Mg2O8TeW (P2, No. 3) by DFT (PBEsol) → mixing energy relative to MgWO4 and MgTeO4 in the P2/c structure -3.079 meV atom⁻¹